Computed values

When Cu$_{3}$Tl$_{2}$In$_{2}$Ga$_{8}$ (#139) is calculated with PBEsol, the volumetric mass density is 7.93 g/cm3 and the DOS at the Fermi level is 0.34 per eV per atom.
We ran r2SCAN on Zn2Te3O8 (C2/c) and found that its volumetric mass density is 5.54 g/cm3, its energy above the lowest-energy combination of other phases is -15 meV atom⁻¹ and its energy of cohesion is 3.78 eV atom⁻¹.
When RbBF4 (F-43m) is calculated with r2SCAN, the volumetric mass density is 2.86 g/cm3.
We ran r2SCAN on LiCoF4 (Cmmm) and found that its volumetric mass density is 3.75 g/cm3, its energy above the lowest-energy combination of other phases is -22 meV atom⁻¹ and its energy of cohesion is 4.17 eV atom⁻¹.